| Compound | Symmetry | Theory | Remark | Result | measured |
|---|---|---|---|---|---|
| TlCoRhO4 | Pmmn | r2SCAN | the magnetic order is undecided | maximum magnetic moment on an individual atom 0.35 Bohr magnetons; magnetic polarization J 0.00 T; abs(P(EF)) 0.00 %; energy of the lowest non-ferromagnetic order relative to the ferromagnetic state -2 meV per magnetic atom | - |
| Mn2Co4AlAs | I41/amd | r2SCAN | - | maximum magnetic moment on an individual atom 3.16 Bohr magnetons; magnetic polarization J 1.27 T; abs(P(EF)) 92 %; energy of the lowest non-ferromagnetic order relative to the ferromagnetic state 153 meV per magnetic atom | - |
| ZnNi9O4(OH)8F4 | P2/m | r2SCAN+U | the magnetic order is undecided | maximum magnetic moment on an individual atom 1.70 Bohr magnetons; magnetic polarization J 0.24 T; energy of the lowest non-ferromagnetic order relative to the ferromagnetic state -47 meV per magnetic atom | - |
| TbCrO3 | Pnma | r2SCAN+U | 4f moments left out | maximum magnetic moment on an individual atom 2.37 Bohr magnetons; magnetic polarization J 0.00 T; energy of the lowest non-ferromagnetic order relative to the ferromagnetic state -28 meV per magnetic atom | ordered moment = 8.6 μB (for Tb, 1.5 K) |
| CuAl2O4 | Fd-3m | r2SCAN | - | maximum magnetic moment on an individual atom 0.68 Bohr magnetons; magnetic polarization J 0.00 T | - |
| Bi2NiO4 | P4_2/mbc | r2SCAN | - | maximum magnetic moment on an individual atom 1.63 Bohr magnetons; magnetic polarization J 0.00 T; energy of the lowest non-ferromagnetic order relative to the ferromagnetic state -12.2 meV per magnetic atom | - |
| CaTi3VSiN3 | Cmcm | r2SCAN | - | maximum magnetic moment on an individual atom 1.36 Bohr magnetons; magnetic polarization J 0.00 T; abs(P(EF)) 0.00 %; energy of the lowest non-ferromagnetic order relative to the ferromagnetic state -109 meV per magnetic atom | - |
| Be6W5O20(O2)2 | P-4 | r2SCAN | - | maximum magnetic moment on an individual atom 0.31 Bohr magnetons; magnetic polarization J 0.03 T | - |
| FeV2N3 | P-6m2 | r2SCAN | - | maximum magnetic moment on an individual atom 2.54 Bohr magnetons; magnetic polarization J 0.00 T; abs(P(EF)) 0.00 %; energy of the lowest non-ferromagnetic order relative to the ferromagnetic state -13 meV per magnetic atom | - |
| LiAg16Hg6RuSi8O32 | P1 | r2SCAN | the magnetic order is undecided | maximum magnetic moment on an individual atom 1.74 Bohr magnetons; magnetic polarization J 0.04 T; energy of the lowest non-ferromagnetic order relative to the ferromagnetic state 0.0 meV per magnetic atom | - |
| vanadium(IV) oxide (VO2) | I4/m | r2SCAN | - | maximum magnetic moment on an individual atom 0.79 Bohr magnetons; magnetic polarization J 0.32 T; energy of the lowest non-ferromagnetic order relative to the ferromagnetic state 11 meV per magnetic atom | - |
| iron palladium (FePd) | C2/m | r2SCAN | - | maximum magnetic moment on an individual atom 3.30 Bohr magnetons; abs(P(EF)) 60 %; energy of the lowest non-ferromagnetic order relative to the ferromagnetic state 31 meV per magnetic atom | FePd (CuAuI type, P4/mmm): ordered moment = 2.85 μB (for Fe) |
| GdNi3 | R-3m | r2SCAN | - | maximum magnetic moment on an individual atom 7.14 Bohr magnetons; magnetic polarization J 1.34 T; abs(P(EF)) 37 % | saturation moment per atom = 1.64 μB |
| Lu2Hf3 | Cmme | r2SCAN | the magnetic order is undecided | maximum magnetic moment on an individual atom 0.07 Bohr magnetons; magnetic polarization J 0.03 T; abs(P(EF)) 4 %; energy of the lowest non-ferromagnetic order relative to the ferromagnetic state 2 meV per magnetic atom | - |
| PaCo4Te | R3m | r2SCAN | - | maximum magnetic moment on an individual atom 1.76 Bohr magnetons; magnetic polarization J 0.63 T; abs(P(EF)) 94 % | - |
| Ta4FeRu2 | I4/mmm | r2SCAN | the magnetic order is undecided | maximum magnetic moment on an individual atom 1.78 Bohr magnetons; magnetic polarization J 0.11 T; abs(P(EF)) 12 %; energy of the lowest non-ferromagnetic order relative to the ferromagnetic state 4 meV per magnetic atom | - |